amorphous InZnO_x (In/Zn = 2/1), O atom (neighbours Zn at 1.98 Å (which has 4 O), In at 2.10 Å (6 O), Zn at 2.11 Å (5 O), In at 2.15 Å (7 O)), defect-free quenched configuration #4, spectral broadening 1 eV, measured ZnO peak used as the energy calibration standard / LAK with a full core hole on r2SCAN geometries (remark: not checked against measurements; a learned potential made the glass) / O K-edge absorption cross section at the 1st of 3 peaks: 1.12 Mb / X-ray absorption cross-section σ at the 2nd of 3 O K-edge peaks: 0.75 Mb / O K-edge XAS peak height (absolute cross section, 3rd of 3 peaks): 0.49 Mb
hydroxylated anatase TiO2(001), with 4.7 terminal OH per nm², N atom (in C11H24N3Zr; bonded to H, 2 C and Zr) of reacted ZrCp(NMe2)3 (turned into C11H24N3Zr (with H from the slab, on O)), coverage 0.78 per nm² / HSE06 ΔSCF on r2SCAN+rVV10 geometries (remark: its lab check passed, but had no case like this; the real surface's full reconstruction is left out; other products may be lower) / N 1s BE (vs. E_vac of the adsorbate-free surface, one-point calibration to experiment): 405.17 eV